1. MoFeIr2 (P4/mmm): r²SCAN heat of formation -0.05 eV atom⁻¹
2. Pd4Ag2AlGa (Pmmm), 1 + 1 superlattice: r²SCAN electronic DOS in a window of about ±0.4 eV centered on the Fermi energy 0.280 states/eV per atom